With r2SCAN, we obtain for the marcasite-type OsAs2(110) surface (outermost layer As, subsurface As and 2 Os) a work function φ of 4.62 eV. With HSE06, we obtain for F at an interstitial site paired with B replacing C (F_i–B_C) in 4H-SiC (remark: B_C–F_i(+4) may not be converged) a transition level (+4/+2) above Ev of 0.30 eV and a transition level (+4/+2) below Ec of 2.84 eV.